Computed values

[r2SCAN on r2SCAN+rVV10 geometries] polar o-phase (Pca21) Hf0.5Zr0.5O2 (001) film with 2 layers of metal ions and vacuum on both sides, c-axis polarization, alternating hafnium and zirconium planes, uptake of 1 OH⁻ per 26 Å² on the positive face and as many H⁺ on the negative face (remark: not checked against measurements; it may have no barrier to the lower form; only metastable): specific surface energy (mean of both faces, relative to the crystal and free H2O at 0 K) = 1.16 J/m2, excess energy over the bulk monoclinic (P21/c) polymorph and free H2O molecules at 0 K = 1014.5 meV per cation
[rev-vdW-DF2//r2SCAN+rVV10] a rearranged form of bare monoclinic HfO2(001), after adsorbing 11.4 HF per nm², 1.05 nm² cell (remark: a rebuilt layer, which a real surface needn't reach): vacuum-level shift ΔE_vac from the unmodified surface, with the slab-interior potential as reference = -1.05 eV
[PBEsol + Boltzmann transport with a constant mean free path] La2Rh3Si5 (space group #72), geometry optimized at the r²SCAN level, axis convention c < a < b (remark: not checked against measurements): Δρ_⊥/ρ_0 (orbital, averaged over three axes, Bλ = 100 T·nm) = 6.6 %, Δρ_⊥/ρ_0 (orbital, averaged over three axes, Bλ = 1000 T·nm) = 120 %, orbital contribution to the longitudinal magnetoresistance at Bλ = 100 T nm, averaged over x, y and z = 3.3 %, orbital contribution to the longitudinal magnetoresistance at Bλ = 1000 T nm, averaged over x, y and z = 42 %
[LAK on r2SCAN geometries] non-crystalline In–Ga–Zn oxide with [In]:[Ga]:[Zn] = 1:3:2, In atom (neighbours O at 2.05, 2.07, 2.14, 2.15 and 2.40 Å; nearest metal In at 3.35 Å; 4.3 Å from the defect) at an O vacancy (charge +1; the missing O was bonded to 2 Ga and 1 Zn; nearest metals Ga at 1.7 Å, Ga at 1.8 Å, Zn at 2.0 Å, Ga at 2.7 Å and Zn at 3.4 Å) (remark: not checked against measurements; a learned potential made the glass; the isotropic part lacks core polarization; this form is never the stable one in HSE06): ¹¹⁵In Fermi contact hyperfine coupling = 38.5 MHz, A_min(¹¹⁵In) (hyperfine principal value of smallest magnitude) = 37.2 MHz, A_mid(¹¹⁵In) (hyperfine principal value of intermediate magnitude) = 37.5 MHz, A_max(¹¹⁵In) (hyperfine principal value of largest magnitude) = 40.8 MHz